Task: estimate the r2SCAN result for ordered Ta0.6Nb0.4 (I4/mmm).
Answer: real dielectric function ε1(633 nm) -2.9 and Im(ε) at 633 nm 9.2

Q: What does r2SCAN give for TaNb12In3 (Pmmm)?
A: The real dielectric function ε1(633 nm) is -4.9 and the Im(ε) at 633 nm is 26.

Q: What does r2SCAN give for ZrTi2Ga5 (I4/mmm)?
A: The real dielectric function ε1(633 nm) is 7.7 and the Im(ε) at 633 nm is 26.

Task: estimate the r2SCAN result for La2RhIrP2O2 (P-4m2).
Answer: real dielectric function ε1(633 nm) 9.1 and Im(ε) at 633 nm 4.6

Q: What does r2SCAN give for BaAlV2O8 (P-3m1)?
A: The real dielectric function ε1(633 nm) is 3.2 and the Im(ε) at 633 nm is 0.09.

Task: estimate the r2SCAN result for Y2RuPd (Fm-3m).
Answer: real dielectric function ε1(633 nm) -5.9 and Im(ε) at 633 nm 12

Q: What does r2SCAN give for Ba3Ag2Ga9 (Immm)?
A: The real dielectric function ε1(633 nm) is -2.6 and the Im(ε) at 633 nm is 27.

Task: estimate the r²SCAN+rVV10 result for PtBi3 (Im-3).
Answer: real dielectric function ε1(633 nm) -8.6 and Im(ε) at 633 nm 23

Q: What does r2SCAN give for CaY2Ga6 (P6/mmm)?
A: The real dielectric function ε1(633 nm) is -3.0 and the Im(ε) at 633 nm is 19.

Task: estimate the r2SCAN result for NbW4Si10 (I4/mmm).
Answer: real dielectric function ε1(633 nm) 23 and Im(ε) at 633 nm 7.9

Q: What does r2SCAN give for LaCu2AsN (Cmcm)?
A: The real dielectric function ε1(633 nm) is 9.2 and the Im(ε) at 633 nm is 8.8.

Task: estimate the r2SCAN result for Zr3Ru2Rh (P4/mmm).
Answer: real dielectric function ε1(633 nm) 0.73 and Im(ε) at 633 nm 18

Task: estimate the r2SCAN result for Cu6AgAu5 (Cmmm).
Answer: real dielectric function ε1(633 nm) -10 and Im(ε) at 633 nm 6.9

Task: estimate the r2SCAN result for Sr4Pt2Au (R-3m).
Answer: real dielectric function ε1(633 nm) 0.02 and Im(ε) at 633 nm 5.8

Task: estimate the r2SCAN result for Ir2MoSi (P4/mmm).
Answer: real dielectric function ε1(633 nm) 14 and Im(ε) at 633 nm 23

Q: What does r2SCAN give for PdTi4S8 (F-43m)?
A: The real dielectric function ε1(633 nm) is 3.5 and the Im(ε) at 633 nm is 9.7.

Q: What does r2SCAN give for ZrInGa2 (P4/mmm)?
A: The real dielectric function ε1(633 nm) is -5.5 and the Im(ε) at 633 nm is 20.

Task: estimate the r2SCAN result for Ba2Au15In2 (R-3m).
Answer: real dielectric function ε1(633 nm) -9.9 and Im(ε) at 633 nm 12

Task: estimate the r2SCAN result for TiPt5Sb (P4/mmm).
Answer: real dielectric function ε1(633 nm) 9.9 and Im(ε) at 633 nm 42

Task: estimate the r2SCAN result for HoNiGe (Pnma).
Answer: real dielectric function ε1(633 nm) 2.6 and Im(ε) at 633 nm 16

Task: estimate the r2SCAN result for La2YPt4Ge3 (P-4m2).
Answer: real dielectric function ε1(633 nm) 3.0 and Im(ε) at 633 nm 13

Q: What does r2SCAN give for Y2RhAuIn4 (Amm2)?
A: The real dielectric function ε1(633 nm) is -1.8 and the Im(ε) at 633 nm is 21.

Task: estimate the r2SCAN result for Sr2Au7Ga (P-4m2).
Answer: real dielectric function ε1(633 nm) -9.7 and Im(ε) at 633 nm 10

Q: What does r2SCAN give for Zr2Ni9Zn (P4/mmm)?
A: The real dielectric function ε1(633 nm) is -5.9 and the Im(ε) at 633 nm is 36.

Q: What does r2SCAN give for Sc3Mg2Cu3 (Immm)?
A: The real dielectric function ε1(633 nm) is -8.3 and the Im(ε) at 633 nm is 13.

Q: What does r2SCAN give for Sc2IrGa5 (I4/mmm)?
A: The real dielectric function ε1(633 nm) is -1.4 and the Im(ε) at 633 nm is 24.

Q: What does r2SCAN give for CaNb6Sn6 (P6/mmm)?
A: The real dielectric function ε1(633 nm) is 1.8 and the Im(ε) at 633 nm is 19.

Task: estimate the r2SCAN result for MgCo4Zn8 (I4/mmm).
Answer: real dielectric function ε1(633 nm) -1.1 and Im(ε) at 633 nm 19

Task: estimate the r2SCAN result for ordered ZrCuSiAs0.5P0.5 (P4mm).
Answer: real dielectric function ε1(633 nm) 7.7 and Im(ε) at 633 nm 20

Task: estimate the r2SCAN result for BaIr2GeP (I4mm).
Answer: real dielectric function ε1(633 nm) 8.0 and Im(ε) at 633 nm 18

Q: What does r2SCAN give for Ag8Te2S (C2/m)?
A: The real dielectric function ε1(633 nm) is 7.2 and the Im(ε) at 633 nm is 7.9.

Q: What does r2SCAN give for Nb5P4 (I4/m)?
A: The real dielectric function ε1(633 nm) is 0.29 and the Im(ε) at 633 nm is 18.